| formula | system | theory | remark | relative total energy (R3m phase taken as zero) [meV per atom] |
|---|---|---|---|---|
| hexagonal ZnS | input structure: wurtzite (B4) | PW91+U | doubtful: it includes the strain energy of another functional's geometry | 1.33 |